Q: What does GW (G₀W₀@r2SCAN) give for triclinic HgMg3S6Zn2 (P1) (P1 ordering, 50% unlike pairs)?
A: The computed E_gap is 3.56 eV.

Q: What does DFT-HSE06 give for cubic Pt3Ta (Pm-3m) (under biaxial strain of -1% in the (110) plane)?
A: The computed E_gap is 0.00 eV.

Task: estimate the evGW0@r2SCAN result for tetragonal GeI4Tl2 (I4/mmm) (lattice fixed to that of Cs2GeI4).
Answer: computed E_gap 1.52 eV

Q: What does DFT-PBEsol give for monoclinic InNa4S8ScY2 (C2/m)?
A: The computed E_gap is 1.13 eV.

Task: estimate the r2SCAN+SOC result for tetragonal Hf2RuTa (P4/mmm).
Answer: computed E_gap 0.00 eV

Q: What does DD-r2SCANH give for monoclinic Br2GeI (C2/m) (at 2 gigapascals)?
A: The computed E_gap is 3.75 eV.

Q: What does HISS give for IrNi4Ag (P3m1)?
A: The computed E_gap is 0.00 eV.

Q: What does DFT-r2SCAN give for orthorhombic Co6RhRu (Pmm2) (under biaxial strain of +2% in the (001) plane)?
A: The computed E_gap is 0.00 eV.

Q: What does DFT-r2SCAN give for Sc4SiPS2 (Cccm)?
A: The computed E_gap is 0.00 eV.

Task: estimate the DFT-HSE06 result for rhombohedral BrCrTe (R3m).
Answer: computed E_gap 1.04 eV

Q: What does DFT-r2SCAN give for triclinic Ga3La4O12Sc (P-1) (lattice fixed to that of La4AlGa3O12)?
A: The computed E_gap is 5.03 eV.

Task: estimate the rev-vdW-DF2 result for monoclinic ordered Hf0.25Ti0.75Se2 (C2/m) (under biaxial strain of +1.5% in the (001) plane).
Answer: computed E_gap 0.00 eV